DFT results

We ran DFT-r2SCAN on interstitial O at the Σ17 (1 -5 5)/(-7 -1 1) asymmetric grain boundary (61.9°) in fluorite CoSi2 (MLIP stability rank 3/77 (rank 1 most stable), solute coverage 0.99 atoms/nm²) (remark: not checked against measurements; may depend on the cell's size) and found that its energy of segregation from the most favourable site in bulk CoSi2 (negative if exothermic) is -1.37 eV.